## triclinic In2ZnTe3Se (space group #1), Te vacancy defect, site 1a at 0.64 0.14 0.26, in the growth that favours it most
r²SCAN+rVV10 with HSE06 band edges results
midgap formation energy: 1.60 eV

## triclinic ScPSe3S (space group #2), Sc vacancy defect, in the growth that favours it most
r²SCAN+rVV10 with HSE06 band edges results
midgap formation energy: 1.72 eV